HgGa$_{4}$P$_{4}$Se (R3m) | r2SCAN+rVV10 | shear modulus 44 GPa | Young's modulus 111 GPa
As2SO6 (P21212) | HSE06+D3 | net magnetic moment 0.0 μB/atom
Fe$_{2}$Co$_{3}$Ga (P$\bar{3}$m1) | r2SCAN meta-GGA | density 8.69 g/cm³ | energy above competing phases 6 meV/atom | cohesive energy 4.62 eV/atom | states at Fermi level 0.19 per eV per atom
α-Ga$_{2}$O$_{3}$ | HSE06 hybrid DFT | electronic permittivity 3.84 | lowest optical vibration at Γ 158 cm⁻¹ | highest vibration at Γ, with the longitudinal shift 716 cm⁻¹; vs measured: electronic permittivity = 3.69 (α, corundum)
Cu2MgSnTe4 (I-42m) | r2SCAN+rVV10 | shear modulus 19 GPa | Young's modulus 51 GPa
La3ScS6 (R-3) | r2SCAN+rVV10 | formation energy -2.4 eV/atom
Y$_{4}$Ni$_{2}$InB$_{6}$ (R$\bar{3}$m) | r2SCAN meta-GGA | net magnetic moment 0.0 μB/atom
PuIn (P4/mmm) | r2SCAN meta-GGA | density 11.48 g/cm³ | energy above competing phases 5 meV/atom | cohesive energy 3.25 eV/atom | states at Fermi level 1.23 per eV per atom
CaZrV2O8 (I-4m2), (310) surface | r2SCAN+rVV10 | surface energy 0.9 J/m2
cubic PtBi$_{2}$ | r2SCAN meta-GGA | shear modulus 33 GPa | Young's modulus 90 GPa
patronite VS$_{4}$ (C2/c) | Boltzmann equation in r2SCAN+rVV10 (remark: without scattering by spins) | ratio of the best direction's lattice thermal conductivity to the worst's at 300 K by the Boltzmann equation in r2SCAN 17.44 | lattice thermal conductivity in its worst direction at 300 K by the Boltzmann equation in r2SCAN 1.04 W/(m K) | mean lattice thermal conductivity at 300 K by the Boltzmann equation in r2SCAN 6.75 W/(m K) | mean lattice thermal conductivity in r2SCAN with dispersion forces at 300 K in grains of 20 nm 2.72 W/(m K)
ScNiBC (P4/nmm) | DFT (PBEsol) | bulk modulus 189 GPa